Calculated properties

Compound & Symmetry & System & Theory & Remark & Magnetic moment [μB/atom] \\
\hline
Mn₃Sn₂Se₂ & R3̄m, rhombohedral & at the lattice parameters of Mn₃Sn₂S₂ & DFT-PBEsol & - & 0.72 \\
RbGdS2 & P63/mmc & - & r2SCANh & - & 1.75 \\
PtFe6Ni7 & P4/mmm & - & DFT-r2SCAN & - & 1.57 \\
Co₃Ga₂SnGe & C2/c, monoclinic & ferromagnetic & DFT-PBEsol & - & 0.09 \\
MnCo₂InN & P4/mmm, tetragonal & +1.6% strain applied along the [001] axis & DFT-PBEsol & - & 0.79 \\
Fe₃CoAl₄ & P4/mmm, tetragonal & under 4 GPa & WC & - & 0.22 \\
ScVNO & P4/mmm & on the lattice of LuVNO & DFT-PBEsol & - & 0.00 \\
VMnIrRh & Pmmm & +4.5% biaxial strain in the (001) plane & optB88-vdW & doubtful & 0.38 \\
Ti₃PbO & Pm3̄m, cubic & - & DFT-r2SCAN & - & 0.82 \\
Ni5LiP & P4/mmm & +4.5% uniaxial strain along [110], other dimensions held & DFT-PBEsol & - & 0.07 \\
VNb₂S₃Se₃ & P3m1, trigonal & at the lattice parameters of TaNb₂S₃Se₃ & r2SCAN+D3(BJ) & - & 0.13 \\
SrOsFeO₆ & P3̄1m, trigonal & - & DFT-r2SCAN & not the ground state & 0.32 \\
RaSrCaFeS₆ & F4̄3m, cubic & ferromagnetic (001) planes stacked antiferromagnetically & DFT-PBEsol & - & 0.00 \\
Mn₂Cd₅Ga & Pbam, orthorhombic & - & DFT-HSE06 & - & 1.05 \\
Rh₃Ni & R3̄m, rhombohedral & at the lattice parameters of Co₃Ni & DFT-PBEsol & - & 0.05 \\
MnFe₂Ni & P4/mmm, tetragonal & ε_biax = +1.6% in the (001) plane & vdW-DF-cx & doubtful & 0.75 \\
CrPtGa & P3m1 & - & DFT (LDA) & - & 1.18 \\
URh₂Ge₂ & I4/mmm, tetragonal & - & DFT-PBEsol & - & 0.00 \\
Pd₆CoAl₂ & Fmmm, orthorhombic & - & DFT-r2SCAN & doubtful: the cells may be in different spin or electronic states, so their differences needn't come from the stated change & 0.28 \\
RuCuC₅N₆O & I4mm, tetragonal & - & DFT-HSE06 & - & 0.07 \\
PuBr3-type NdBr₃ & - & - & TASK & - & 0.75 \\
Rb₃CrTe₄ & I4̄3m, cubic & biaxially strained by -1.5% in the (001) plane, cell otherwise fixed & WC & - & 0.13 \\
LiHfCoGe & F4̄3m, cubic & at the lattice parameters of LiHfIrGe & TASK & - & 0.00 \\
VPd₂Au & Cmcm, orthorhombic & - & DFT-HSE06 & not the ground state & 0.63 \\